Calculated properties

α-cristobalite SiO₂(101) surface with 4.9 single silanol groups per nm², band of the bend of OH bonded to Hf and Si (one mode per cell) at the reacting site after the step La-O-H* + HfCl4 → La-O-HfCl3* + HCl (earlier: LaCp3 binds at O-H and loses Cp as CpH, then H2O replaces the grafted group's Cp with OH, releasing CpH (twice)), 1.6 nm² surface cell by rev-vdW-DF2 (remark: such values missed their lab check in r2SCAN+rVV10; the product may have lower forms) → harmonic frequency ω 1056 cm-1